Calculated properties

| crystal | symmetry | system | theory | substitutional energy [eV] |
|---|---|---|---|---|
| BeFr$_2$Se$_2$ | Ibam, no. 72 | copper atom occupying a beryllium lattice site, substituted fraction x = 1/6 | r²SCAN+D3(BJ) | 1.68 |